Within r²SCAN+rVV10, BaHf4S8 in R-3m is found to have an avg. Bader charge (Ba) of 1.55 e, an avg. Bader charge (Hf) of 2.12 e and an avg. Bader charge (S) of -1.25 e. SrGa2Se4 in I422 was studied in r²SCAN+rVV10, where its avg. Bader charge (Sr) equals 1.56 e, its avg. Bader charge (Ga) equals 1.07 e and its avg. Bader charge (Se) equals -0.93 e. CuTi(PO4)2 in P21/m was studied in r²SCAN+U, where its avg. Bader charge (Cu) equals 1.36 e, its avg. Bader charge (Ti) equals 2.45 e, its avg. Bader charge (P) equals 3.88 e and its avg. Bader charge (O) equals -1.45 e. Hf4Rh5In in P4/mmm was studied in r²SCAN, where its avg. Bader charge (Hf) equals 1.65 e, its avg. Bader charge (Rh) equals -1.41 e and its avg. Bader charge (In) equals 0.47 e. LiUVO6 in P-1 was studied in r²SCAN, where its avg. Bader charge (Li) equals 0.92 e, its avg. Bader charge (U) equals 3.09 e, its avg. Bader charge (V) equals 2.28 e and its avg. Bader charge (O) equals -1.05 e. Sc3FeSi3 in C2/m was studied in r²SCAN, where its avg. Bader charge (Sc) equals 1.50 e, its avg. Bader charge (Fe) equals -0.58 e and its avg. Bader charge (Si) equals -1.31 e. Sr3Mn4Ge4 in I-43m was studied in r²SCAN, where its avg. Bader charge (Sr) equals 1.36 e, its avg. Bader charge (Mn) equals 0.41 e and its avg. Bader charge (Ge) equals -1.43 e. TlPb2InBr6 in R3 was studied in r²SCAN+rVV10, where its avg. Bader charge (Tl) equals 0.71 e, its avg. Bader charge (Pb) equals 1.21 e, its avg. Bader charge (In) equals 0.75 e and its avg. Bader charge (Br) equals -0.65 e.